DFT results

According to PBEsol, orthorhombic ReMoAu10 in Imm2, no. 44 has an enthalpy of formation of 0.3 eV/atom.
According to r2SCAN, the (110) surface of Zr5Ti4Ir4 in I4/m (7.5 Å film) has a work function φ of 3.4 eV.
At the HISS level, orthorhombic Ba2LaRuS3O3 in Fmm2, no. 42 shows a total magnetic moment per atom of 0.3 μB per atom.
At the r2SCAN level, RbHg in P-1 shows a theoretical bandgap of 0.0 eV. Experiment gives RbHg (phase not stated) a band gap of 0 eV (a metal, no gap).
At the r2SCAN+rVV10 level, cobalt-site iron (Fe(Co)) (9-fold site) in orthorhombic Y6Co2Zn in Immm, no. 71 (substitution level 1/8) (remark: doubtful: it includes the strain energy of another functional's geometry) shows an energy of substitution of 0.3 eV.
According to r2SCAN, an orthorhombic ordered Ge0.25Si0.75(100) slab in Pmmn, no. 59 (H-terminated 11.7 Å slab) has a conduction band minimum below the vacuum level of 3.5 eV.
According to r2SCAN+rVV10, the (11-20) surface of Ta2CN in P-6m2 (8.9 Å film) has an electronic density of states near the Fermi level (within about 0.2 eV) of 0.455 states/eV per atom.
According to PBEsol, a rhombohedral MgHfO3(10-11) slab in R-3, no. 148 (13.1 Å slab) has an ionization energy of 6.3 eV.
At the HSE06 level, arsenic-site phosphorus (P(As)) in monazite-type LaAsO4 (substitution level 1/4) shows a theoretical width of the largest electronic gap close to EF of 6.451 eV and a theoretical energy separation between the highest filled and lowest empty states of 6.451 eV.
At the HSE06 level, BaTiO3 in Amm2 shows a theoretical width of the largest electronic gap close to EF of 3.637 eV and a theoretical energy separation between the highest filled and lowest empty states of 3.637 eV. In the lab, BaTiO3 (tetragonal, P4mm) shows a band gap of 3.2 eV (approximate).
At the PBEsol level, monoclinic Sr5N2S2 in C2/m, no. 12 shows a transverse sound velocity vt of the polycrystalline aggregate of 2.546 km/s and a θD from the mean sound velocity of 291.6 K.
According to SevenNet-0 (machine-learned potential), monoclinic RhAg2F8 in C2/m, no. 12 has an enthalpy of formation of -1.3 eV/atom.
According to r2SCAN, triclinic Lu3InS2O4 in P1, no. 1 (remark: doubtful) has a hole effective mass (harmonic mean over directions) of 2.620 m0.
According to WC, cubic Ta2WRu in Fm-3m, no. 225 (remark: doubtful) has an electronic density of states near the Fermi level (within about 0.4 eV) of 0.476 states/eV per atom.
According to HISS, rhombohedral Ca4Ag2AuBi in R-3m, no. 166 has an atomic volume of 27 Å³/atom.
At the mBEEF level, the (10-10) surface of MgSc2SnO6 in P-3m1 (5.8 Å film) (remark: doubtful: it includes the strain energy of another functional's geometry) shows a surface energy σ of 0.8 J m-2.
According to vdW-DF-cx, silver-site lead (Pb(Ag)) in monoclinic Pd5Ag2 in C2/c, no. 15 (Pb doping level: 12.5%) has an electronic density of states near the Fermi level (within about 0.4 eV) of 1.237 states/eV per atom.
At the optB88-vdW level, a tetragonal Rh3Cu(100) slab in I4/mmm, no. 139 (5.6 Å slab) (remark: doubtful: it includes the strain energy of another functional's geometry) shows a surface energy σ of 2.3 J m-2.
According to SevenNet-l3i5 (machine-learned potential), a neutral oxygen self-interstitial (O(i)) in trigonal K3TiTa2O9 in P-3m1, no. 164 (30-atom supercell, referenced to the pure elements) has a formation enthalpy of 1.2 eV.
According to SOGGA, La6GeSe5 in C2/m (remark: doubtful: it includes the strain energy of another functional's geometry) has an enthalpy of formation of -1.8 eV/atom.
According to PBEsol, sulfur-site selenium (Se(S)) in triclinic Y2CuS2Te2O14 in P-1, no. 2 (substitution level 1/6) has a largest single-site spin moment (m_max) of 0.615 μ_B.
At the DD-PBE0 level, LiBaP in P-6m2 shows a theoretical width of the largest electronic gap close to EF of 1.400 eV and a theoretical energy separation between the highest filled and lowest empty states of 1.400 eV.
At the HSE06 level, indium-site rhodium (Rh(In)) (site 1 of 2) in bixbyite In2O3 (substitution level 1/16) (remark: doubtful: it includes the strain energy of another functional's geometry) shows an energy of substitution of 1.8 eV.
At the HSEsol level, an orthorhombic Rb2Au2SeTe(010) slab in Amm2, no. 38 (3.5 Å slab) (remark: doubtful: the cells may differ in a second way, such as a distortion that only some of them made, so their differences needn't come from the stated change) shows a conduction band minimum below the vacuum level of 2.4 eV.